Simulation summary

At the transition-state theory on r²SCAN+rVV10 (no better than guessing on published processes) level, the initial uptake of bis(cyclopentadienyl)ruthenium with no inhibitor on Si(110)–H (1 H per top Si) versus amorphous SiO2 with 4.1 OH per square nanometre (precursor at 10 Pa) (remark: this method missed its lab check on sticking probabilities; first steps on ideal surfaces, not a film's selectivity; one patch of a glass that a learned potential made; the slab has a lower form; this approach missed its lab check on selectivity) shows a log10[R(H/Si(110))/R(SiO2)] at T = 150 °C of -8.5, a log10[R(H/Si(110))/R(SiO2)] at T = 250 °C of -7.6 and a log10[R(H/Si(110))/R(SiO2)] at T = 350 °C of -6.9.